Simulation summary

Ag₃GaO₅Sn [P2/c] / r2SCAN+rVV10 / density: 7.42 g/cc / energy relative to competing phases: 31 meV per atom / cohesive energy (E_coh): 4.21 eV atom⁻¹
CuFe(CO3)2 [C2/m] / r2SCAN+U+rVV10 / density: 3.51 g/cc / energy relative to competing phases: 115 meV per atom
NdRu2O5 [Pnma] / r2SCAN / density: 7.69 g/cc / energy relative to competing phases: 36 meV per atom / Fermi-level density of states: 0.19 per eV per atom
B₈Ba [P4/mmm] / r2SCAN / density: 3.67 g/cc / cohesive energy (E_coh): 6.01 eV atom⁻¹ / Fermi-level density of states: 0.105 per eV per atom
LaO₂Zr [P4̄m2] / r2SCAN / density: 5.99 g/cc / cohesive energy (E_coh): 6.68 eV atom⁻¹ / Fermi-level density of states: 0.388 per eV per atom
Bi₂CoO₆Sn [P1̄] / r2SCAN+U+rVV10 / density: 7.81 g/cc
Al₂CeRe₄ [Cmmm] / r2SCAN / density: 12.17 g/cc / energy relative to competing phases: 77 meV per atom / cohesive energy (E_coh): 6.11 eV atom⁻¹ / Fermi-level density of states: 0.79 per eV per atom
AgO₆OsSr₃ [R3̄c] / r2SCAN / density: 6.87 g/cc / energy relative to competing phases: 49 meV per atom / cohesive energy (E_coh): 5.22 eV atom⁻¹
FeGaIr [Imm2] / r2SCAN+rVV10 / density: 13.05 g/cc / energy relative to competing phases: 135 meV per atom / cohesive energy (E_coh): 5.41 eV atom⁻¹ / Fermi-level density of states: 0.48 per eV per atom
CuOSi [P1] / r2SCAN / density: 4.28 g/cc / energy relative to competing phases: 82 meV per atom / cohesive energy (E_coh): 5.26 eV atom⁻¹ / Fermi-level density of states: 0.14 per eV per atom
K4BN2Cl [P21] / r2SCAN / density: 2.06 g/cc / energy relative to competing phases: 29 meV per atom / cohesive energy (E_coh): 3.51 eV atom⁻¹
Mg₃N₉NiTi₅ [C2/m] / r2SCAN / density: 4.53 g/cc / energy relative to competing phases: 95 meV per atom / cohesive energy (E_coh): 5.63 eV atom⁻¹ / Fermi-level density of states: 0.17 per eV per atom